DFT results

Sb2Se3, isolated sheet, on the lattice of Sb2S3
functional: DFT-PBE
ionization energy: 5.0 eV

WS2, sheet
functional: DFT-PBEsol
ionization energy: 5.7 eV

Al5InTe3Se3, isolated sheet, +2% biaxial strain in its plane
functional: DFT-PBEsol
remark: doubtful
ionization energy: 5.4 eV

SbOBr, isolated sheet, on the lattice of VOBr
functional: DFT-r2SCAN
ionization energy: 6.5 eV

Mo3S5Te, isolated sheet, +0.5% biaxial strain in its plane
functional: HSE06@PBE
remark: doubtful
ionization energy: 5.4 eV

MoTe2, isolated sheet
functional: DFT-PBEsol
ionization energy: 4.9 eV

Sn2SeTe, isolated sheet, +2% biaxial strain in its plane
functional: HSE06@PBE
ionization energy: 4.6 eV

CdTeMoO6, isolated sheet
functional: DFT-PBEsol
ionization energy: 8.0 eV

SnO, sheet, +1.6% biaxial strain in its plane
functional: HSE06@PBE
ionization energy: 6.0 eV

WMoS2Se2, isolated sheet, +1.5% biaxial strain in its plane
functional: DFT-PBE
ionization energy: 5.5 eV

GeTe, isolated sheet, +3% biaxial strain in its plane
functional: SCAN
ionization energy: 4.5 eV

GeBi2Te4, isolated sheet
functional: optB88-vdW
remark: doubtful
ionization energy: 5.4 eV